Computed values

Task: estimate the PBEsol+U result for orthorhombic ZrCoZn in Imma.
Answer: calculated electronic band gap 0.00 eV

Q: What does HSE06 give for In4P2AsSb in P-4m2?
A: The calculated electronic band gap is 0.52 eV.

Task: estimate the DD-r²SCANH result for KAgO2 in C2/c (+1.5% biaxial strain in the (001) plane).
Answer: calculated electronic band gap 4.03 eV

Q: What does HSE06 give for cubic RbNa2Bi in Fm-3m?
A: The calculated electronic band gap is 0.40 eV.

Q: What does revTPSS give for monoclinic ordered In0.5Al0.5Te in Cm?
A: The calculated electronic band gap is 0.65 eV.

Task: estimate the MN15 result for tetragonal Hf2SiGeO8 in I-4m2.
Answer: calculated electronic band gap 8.82 eV

Q: What does HISS give for triclinic MgBi4O8 in P-1 (+2% biaxial strain in (001), no Poisson relaxation)?
A: The calculated electronic band gap is 2.61 eV.

Task: estimate the HSE06 result for rhombohedral barium digermanide (BaGe2) in R-3m.
Answer: calculated electronic band gap 0.00 eV
As measured, BaGe2 (orthorhombic, Pnma) has a band gap of 1.0 eV.